First-principles data

At the r2SCAN ΔSCF on r2SCAN+rVV10 geometries level, a Cl atom (in AlClHO; bonded to Al) of the adsorbed product of the step O-AlCl2* + H2O → O-AlCl(OH)* + HCl (earlier: AlCl3 monomer binds at O-H and loses Cl as HCl) on α-cristobalite SiO2(101) with 4.9 single silanols per nm² (coverage 0.61 per nm²) (remark: not checked against measurements; the product may have lower forms) shows a Cl 2p3/2 binding energy shift relative to Cl bonded to Al in gas-phase AlCl3 of -1.30 eV, an initial-state component of the Cl 2p3/2 binding energy shift with respect to Cl bound to Al in gaseous AlCl3 of -0.74 eV and a core-hole screening part of the Cl 2p3/2 CLS relative to Cl bonded to Al in an isolated AlCl3 molecule of -0.56 eV.